Within rigid-ion Morse (force field), SnSi₃O₈ (space group No. 71) (-3% (001) biaxial strain) is found to have a volume of 9 Å³ per atom.
NbWO₄ (space group No. 65) (+3.6% (001) biaxial strain) was studied in DFT-PBEsol, where its maximum first-shell bond length around tungsten equals 2.051 Å and its out-of-plane strain normal to (001) equals -2.167 %.
Zn₄SSe₃ (space group No. 6) was studied in HSE06@PBE, where its calculated band gap E_g equals 2.4 eV.
Within PET-OMat-S (machine-learned potential), SnSiO₄ (space group No. 65) (under uniaxial strain of -0.5% in the [001] direction) is found to have a volume of 10 Å³ per atom.
rock salt YAs (space group No. 225) was studied in AM05, where its bulk elastic modulus equals 84 GPa.
VW₂SiGe₅ (space group No. 8) was studied in DFT-PBE, where its volume equals 15 Å³ per atom.
Within DFT (LDA), HgI (space group Pm-3m) (remark: doubtful: it includes the strain energy of another functional's geometry) is found to have an energy per atom referenced to the I4/mmm structure of 240.7 meV atom⁻¹.
Within r2SCAN+D3(BJ), In₃GaSe₃S (space group No. 156) (pressurized to 4 GPa) is found to have a softest optical mode frequency at q = 0 (negative if unstable) of 28.50 cm^-1.